Crystal & System & Theory & Remark & Initial-state contribution to the O 1s binding energy shift from the average over O atoms in the defect-free film [eV] & O 1s binding energy shift without final-state effects, relative to the same atom in the absence of the defect [eV] \\
\hline
low-density a-InGaZnO$_4$ (ρ = 5.53 g/cm³) & O atom (bonded to 1 In, 1 Ga and 1 Zn; 2.50 Å from the defect) at an O vacancy holding one H (charge -1; as H on metal; the missing O was bonded to 2 In and 1 Zn; nearest metals Zn at 1.7 Å, In at 1.7 Å, In at 2.3 Å, Zn at 3.2 Å and In at 3.3 Å) & DFT (r2SCAN) & not checked against measurements; a learned potential made the glass; metals trap two of the electrons, and in HSE06 such forms are almost never as stable as charge +1; without the cell's charged background, about 0.2 eV higher per unit of positive charge; with the core hole its sign may differ & -0.12 & -0.07 \\